Computed values

| Formula | System | experiment | Theory | Density of electronic states g(E) within roughly 0.2 eV on either side of the Fermi level [states/eV per atom] | Average band velocity magnitude at EF [10⁵ m/s] | Spin polarization near the Fermi level [%] | Largest local spin magnetic moment μ_spin [μB] |
|---|---|---|---|---|---|---|---|
| L10 FeNi | (001) biaxial strain, ε = -3% | unstrained Fe0.5Ni0.5 (alloy, Fm-3m): ordered moment = 2.6 μB (for Fe, neutron diffraction and magnetometry) | PBE | 0.663 | 4.384 | -19.39 | 2.408 |